DFT results

r2SCAN meta-GGA run on CaPr₂(103) surface (I4/mmm, #139) finished: specific surface energy = 0.70 J/m2
r2SCAN meta-GGA run on FeBi₂(110) surface (I4/mcm, #140) finished: specific surface energy = 0.06 J/m2
r2SCAN meta-GGA run on Sr₃(BO₃)P(101̄2) surface (P6₃/mmc, #194) finished: specific surface energy = 0.88 J/m2
r2SCAN meta-GGA run on ZnGa₅O₈(100) surface (F4̄3m, #216) (remark: perhaps lowered by a distortion) finished: specific surface energy = 0.45 J/m2
r2SCAN meta-GGA run on inverse perovskite Ti₃InN(100) surface finished: specific surface energy = 1.77 J/m2
r2SCAN+rVV10 run on Tm2Hg (I4/mmm), (110) surface finished: specific surface energy = 1.21 J/m2
r2SCAN+rVV10 run on Bi₂AsSe(011̄8) surface (R3̄m, #166) (remark: perhaps lowered by a distortion) finished: specific surface energy = 0.31 J/m2
r2SCAN meta-GGA run on cubic Laves phase CaPt₂(211) surface finished: specific surface energy = 1.46 J/m2